Calculated properties

GGA-PBEsol predicts that HfNi2Si (space group Pnma, orthorhombic) has an E_f of -0.80 eV/atom. r²SCAN+rVV10 gives Bi8S3 (space group R-3m, rhombohedral) an E_f of -0.17 eV/atom. r²SCAN+rVV10 gives Sn7TeI12 (space group R-3, rhombohedral) an E_f of -0.48 eV/atom. r2SCAN meta-GGA gives Sc2Li4O5 (space group Cmmm, orthorhombic) an E_f of -2.87 eV/atom. r2SCAN meta-GGA predicts that Cu4Mg8Ca (space group I4/mmm, tetragonal) has an E_f of -0.06 eV/atom. r2SCAN meta-GGA gives VSc7B16 (space group P6/mmm, hexagonal) an E_f of -0.90 eV/atom. r²SCAN+rVV10 gives Bi2Ni2Pr (space group P4/nmm, tetragonal) an E_f of -0.39 eV/atom. r2SCAN meta-GGA predicts that Zn3IrSr4 (space group Pmm2, orthorhombic) has an E_f of -0.26 eV/atom.